DFT results

orthorhombic Sc$_3$Mg$_2$Ni$_2$ in Cmmm | DFT (r2SCAN) | 3d-projected electron count per Sc site in the occupied bands 2.0 | occupied Sc 3d band center relative to the Fermi level -1.52 eV | 3d-projected electron count per Ni site in the occupied bands 8.9 | occupied Ni 3d band center relative to the Fermi level -2.10 eV